- tetragonal BiInMg$_{2}$ in No. 123: r2SCAN+rVV10 reflectance at 450 nm 72 %, reflectance at 550 nm 67 %, reflectance at 633 nm 62 %, reflectance at 650 nm 62 %